Simulation summary

We ran DD-PBE0 on HSE06 geometries on Re substituting for Si in low quartz (SiO₂) (charge +2, spin 1/2, about C2 symmetry, nucleus: O with 2 Si at 1.58 to 1.63 Å, 4.08 Å from the atom with the most spin, mean of 2 alike) and found that its ¹⁷O isotropic hyperfine coupling constant is -0.74 MHz, its anisotropic ¹⁷O hyperfine coupling constant b (A∥ = a + 2b) is -0.63 MHz, its ¹⁷O quadrupole coupling constant is -5.69 MHz and its Voronoi spin population of the atom is 0.002 electrons.